Within HSE06, Tl2BaCa6Sn2As2Se7 in P-3m1, No. 164 is found to have a calculated VBM–CBM gap of 0.56 eV. Within r2SCAN+rVV10, Mg7Zn2As2Te6 in P-4m2, No. 115 is found to have a calculated VBM–CBM gap of 1.30 eV. Within G0W0 with spin-orbit coupling, LiMgZnAlS4 in Pc, No. 7 is found to have a calculated VBM–CBM gap of 5.39 eV. Within r2SCAN, Ga2Ti2Sn2O9 in P21, No. 4 is found to have a calculated VBM–CBM gap of 1.85 eV. Within HSE06, oxammite ((NH4)2C2O4·H2O) is found to have a calculated VBM–CBM gap of 5.08 eV. Within HSE06, SnGe2Si2 in C2 is found to have a calculated VBM–CBM gap of 0.99 eV. Within r2SCAN, LiNi16Si24Te8 in P-3m1, No. 164 is found to have a calculated VBM–CBM gap of 0.00 eV. Within r2SCAN, ordered Hg0.25Zn0.75 in P63/mmc, No. 194 is found to have a calculated VBM–CBM gap of 0.00 eV. Within r2SCAN, CuTi8N7 in P4332, No. 212 is found to have a calculated VBM–CBM gap of 0.00 eV. Si39BC39As in P1 was studied in HSE06, where its calculated VBM–CBM gap equals 2.81 eV. Within HSE06, Rb4LiSn2VO7 in R3m, No. 160 is found to have a calculated VBM–CBM gap of 3.14 eV. Experimentally, HgI2 (P42/nmc) has a band gap of 2.1 eV (tetragonal (red), single crystal). Within HSE06+D3, alpha-mercuric iodide is found to have a calculated VBM–CBM gap of 2.05 eV.